DFT results

Calculations on the 2D heterostructure SiH/ZrSeS with r2SCAN+rVV10 with HSE06 band edges yield a conduction-band offset (SiH minus ZrSeS) of 2.26 eV.

Calculations on the ζ-Fe2N-type ditungsten carbide (101)/cubic boron arsenide (111)B interface, fit 2 with r2SCAN+rVV10 (remark: this method failed a lab check: work of separation) yield a work of separation of 3.91 J/m².

Calculations on the hexagonal aluminum nitride (0001)A/trigonal calcium magnesium nitride (0001) interface with r2SCAN+rVV10 yield a work of separation of 2.31 J/m², a smallest cross-interface atomic separation of 1.95 Å and an interface dipole of 0.267 eV.

With HSE06 with spin–orbit coupling, we obtain for the AlGaN (Al content 37.5%)/InGaN (In content 12.5%) interface on Al0.375Ga0.625N(0001) (remark: this method failed a lab check: barrier for holes) a valence-band offset (Al0.375Ga0.625N minus In0.125Ga0.875N) of -0.486 eV.

With r2SCAN+rVV10 with HSE06 band edges, we obtain for R-3c Al2O3(0001) on Fd-3m Ge(111) a valence-band offset (Al2O3 minus Ge) of -3.42 eV and a conduction-band offset (Al2O3 minus Ge) of 4.10 eV. Experiment gives the interface of Ge with Al2O3 a conduction band offset of 2.1 eV (Al2O3's edge is the higher, ALD film, internal photoemission).

With r²SCAN, we obtain for BiIn4Sb3O16 (P-1) a rigidity modulus of 84 GPa and a Young's modulus (Y) of 218 GPa.

With r2SCAN+rVV10, we obtain for sulfurous anhydride (Aea2) an adhesion energy per unit area on Ag(001) calculated with r2SCAN+rVV10 of 0.35 J/m², an interface energy with Ag(001) (r2SCAN+rVV10) of 1.08 J/m² and a wetting ratio with the silver (001) surface calculated using r2SCAN with the rVV10 van der Waals correction of 0.14.

With r2SCAN+rVV10 with HSE06 band edges, we obtain for Pmmn Cu3Sn(001) on P63mc AlN(10-10), fit 2 (remark: this method failed a lab check: a barrier's change between two metals on one substrate) an n-type barrier height of 2.93 eV and a p-type barrier height of 2.72 eV.